formula; symmetry; theory; result
BaCdAs2O7; P-1; DFT (r2SCAN); "mh* along the heaviest direction 22.82 m_e; splitting between the top two valence bands at the VBM 0.14 eV; closest approach in energy of the next band to the lowest conduction band in the vicinity of the CBM 2.14 eV; smallest energy separation to the next band among states near the valence band maximum 0.00 eV; splitting between the spin-up and spin-down conduction band minima 0.00 eV; depth of the highest opposite-spin valence state below the valence band maximum 0.00 eV"
Rb2 S2 Zn1; Ibam, orthorhombic; hybrid DFT (HSE06); calculated lowest direct bandgap 3.77 eV